Simulation summary

According to r2SCAN+rVV10, a single W adatom on Cu(100) with Pt in a quarter of its top layer (remark: this method missed its lab check on metal adatoms; a lower site may have been missed; the adatom is metastable, as it's lower once it enters or rearranges the surface; functionals disagree on its spin; the added element's arrangement is assumed) has a ΔE_ads from the free atom (negative = exothermic) of -4.054 eV.